Calculated properties

RaMo6O12 (I4/m, no. 87) by HSE06 => maximum local moment m_max 0.73 μB, saturation magnetic polarisation J_s 0.00 T, FM stabilisation energy against the most favourable competing order -8 meV per magnetic atom
LaGdBi30O16Se32 (Pm, no. 6) by r2SCAN+rVV10 (remark: the magnetic order is undecided) => maximum local moment m_max 6.97 μB, saturation magnetic polarisation J_s 0.04 T, FM stabilisation energy against the most favourable competing order 0.0 meV per magnetic atom
Mn2CoNi (Fm-3m, no. 225) by r²SCAN => maximum local moment m_max 3.42 μB, saturation magnetic polarisation J_s 2.20 T, absolute value of the spin polarization at E_F 74 %, FM stabilisation energy against the most favourable competing order 165 meV per magnetic atom
Ni3Mo4O15 (Cc) by r2SCAN+U+rVV10 => maximum local moment m_max 1.68 μB, saturation magnetic polarisation J_s 0.00 T, FM stabilisation energy against the most favourable competing order -8.6 meV per magnetic atom
LiMg4AlV4O10 (P2_1/m, no. 11) by r2SCAN+U => maximum local moment m_max 2.17 μB, saturation magnetic polarisation J_s 0.00 T, FM stabilisation energy against the most favourable competing order -220 meV per magnetic atom
La15MoO16Se3S8Cl (Pm) by r²SCAN (remark: the magnetic order is undecided) => maximum local moment m_max 1.95 μB, saturation magnetic polarisation J_s 0.05 T, FM stabilisation energy against the most favourable competing order -1 meV per magnetic atom
Co4NbTe4 (I4/m, no. 87) by r²SCAN => maximum local moment m_max 1.91 μB, saturation magnetic polarisation J_s 0.00 T, absolute value of the spin polarization at E_F 0.00 %, FM stabilisation energy against the most favourable competing order -19 meV per magnetic atom
Nb3V7O20 (Cm) by r²SCAN (remark: the magnetic order is undecided) => maximum local moment m_max 1.24 μB, saturation magnetic polarisation J_s 0.37 T, absolute value of the spin polarization at E_F 100 %, FM stabilisation energy against the most favourable competing order 0.0 meV per magnetic atom
Ca2UN3 (C2/m) by r²SCAN => maximum local moment m_max 0.93 μB, saturation magnetic polarisation J_s 0.00 T, FM stabilisation energy against the most favourable competing order -18 meV per magnetic atom
Li2Ni2(SO4)3 (C2/c, no. 15) by r2SCAN+U => maximum local moment m_max 1.74 μB, saturation magnetic polarisation J_s 0.00 T, FM stabilisation energy against the most favourable competing order -5 meV per magnetic atom
Ca3Cu12BeO16 (Fmm2, no. 42) by HSE06 => maximum local moment m_max 0.68 μB, saturation magnetic polarisation J_s 0.00 T, FM stabilisation energy against the most favourable competing order -42.2 meV per magnetic atom
Ti2VO4 (Imma, no. 74) by r²SCAN => maximum local moment m_max 2.01 μB, saturation magnetic polarisation J_s 0.15 T, absolute value of the spin polarization at E_F 100 %
Ti5V7Ge8C8 (P-3m1) by r²SCAN => maximum local moment m_max 0.34 μB, saturation magnetic polarisation J_s 0.00 T, absolute value of the spin polarization at E_F 0.00 %, FM stabilisation energy against the most favourable competing order -7 meV per magnetic atom
MnCo10Al9 (P1, no. 1) by r²SCAN => maximum local moment m_max 3.08 μB, saturation magnetic polarisation J_s 0.00 T, absolute value of the spin polarization at E_F 0.00 %, FM stabilisation energy against the most favourable competing order -5 meV per magnetic atom
K2NiAs2 (Cmcm, no. 63) by r²SCAN (remark: the magnetic order is undecided) => maximum local moment m_max 0.14 μB, saturation magnetic polarisation J_s 0.04 T, absolute value of the spin polarization at E_F 49 %
La8Ti7TcSb8O48 (P312) by r²SCAN (remark: the magnetic order is undecided) => maximum local moment m_max 1.72 μB, saturation magnetic polarisation J_s 0.04 T, FM stabilisation energy against the most favourable competing order 0.0 meV per magnetic atom
Bi15MoAs8S12 (P3m1, no. 156) by r2SCAN+rVV10 (remark: the magnetic order is undecided) => maximum local moment m_max 1.83 μB, saturation magnetic polarisation J_s 0.04 T, FM stabilisation energy against the most favourable competing order 0.0 meV per magnetic atom
Cr2MoO6 (P-42_1m, no. 113) by r2SCAN+U => maximum local moment m_max 2.31 μB, saturation magnetic polarisation J_s 0.76 T, absolute value of the spin polarization at E_F 100 %, FM stabilisation energy against the most favourable competing order 10 meV per magnetic atom
KMnW2O8 (C2/c) by r²SCAN => maximum local moment m_max 3.23 μB, saturation magnetic polarisation J_s 0.00 T, FM stabilisation energy against the most favourable competing order -7 meV per magnetic atom
La6NbO12 (R-3) by PBEsol => maximum local moment m_max 0.14 μB, saturation magnetic polarisation J_s 0.04 T, absolute value of the spin polarization at E_F 91 %, FM stabilisation energy against the most favourable competing order 6 meV per magnetic atom
CrSeS (Imma, no. 74) by r²SCAN => maximum local moment m_max 2.56 μB, saturation magnetic polarisation J_s 0.44 T, absolute value of the spin polarization at E_F 62 %, FM stabilisation energy against the most favourable competing order 42 meV per magnetic atom
Hf2VCrC3 (Cm, no. 8) by r²SCAN => maximum local moment m_max 1.44 μB, saturation magnetic polarisation J_s 0.00 T, absolute value of the spin polarization at E_F 0.00 %, FM stabilisation energy against the most favourable competing order -8 meV per magnetic atom
MnCo (P4/mmm, no. 123) by r²SCAN => maximum local moment m_max 3.44 μB, saturation magnetic polarisation J_s 0.49 T, absolute value of the spin polarization at E_F 52 %, FM stabilisation energy against the most favourable competing order -116 meV per magnetic atom
NbMnSi (P-62m, no. 189) by SCAN => maximum local moment m_max 2.73 μB, saturation magnetic polarisation J_s 0.00 T, absolute value of the spin polarization at E_F 0.00 %, FM stabilisation energy against the most favourable competing order -98 meV per magnetic atom
HoSc3Se (Cmcm) by r²SCAN (remark: 4f moments left out) => maximum local moment m_max 0.20 μB, saturation magnetic polarisation J_s 0.00 T, absolute value of the spin polarization at E_F 19 %, FM stabilisation energy against the most favourable competing order 9 meV per magnetic atom
Ni3Pt7B (Cmcm) by r²SCAN => maximum local moment m_max 1.06 μB, saturation magnetic polarisation J_s 0.34 T, absolute value of the spin polarization at E_F 39 %, FM stabilisation energy against the most favourable competing order 7 meV per magnetic atom
Y6Nb3C8 (P-31m, no. 162) by r²SCAN => maximum local moment m_max 0.03 μB, saturation magnetic polarisation J_s 0.04 T, absolute value of the spin polarization at E_F 17 %
GdCuGe24Si32BP5 (P1, no. 1) by r²SCAN (remark: the magnetic order is undecided) => maximum local moment m_max 6.95 μB, saturation magnetic polarisation J_s 0.06 T, FM stabilisation energy against the most favourable competing order 0.0 meV per magnetic atom
MnAuHg (I4mm, no. 107) by OFR2 => maximum local moment m_max 4.12 μB, saturation magnetic polarisation J_s 0.96 T, absolute value of the spin polarization at E_F 14 %, FM stabilisation energy against the most favourable competing order 36 meV per magnetic atom
Zn2VO4 (Imma) by HSE06 => maximum local moment m_max 0.78 μB, saturation magnetic polarisation J_s 0.00 T, FM stabilisation energy against the most favourable competing order -7 meV per magnetic atom
CoTe3 (R-3) by r²SCAN => maximum local moment m_max 1.58 μB, saturation magnetic polarisation J_s 0.19 T, absolute value of the spin polarization at E_F 72 %, FM stabilisation energy against the most favourable competing order 23 meV per magnetic atom
AgTi3Te6 (P-31m, no. 162) by r²SCAN (remark: the magnetic order is undecided) => maximum local moment m_max 0.48 μB, saturation magnetic polarisation J_s 0.04 T, absolute value of the spin polarization at E_F 64 %, FM stabilisation energy against the most favourable competing order -2 meV per magnetic atom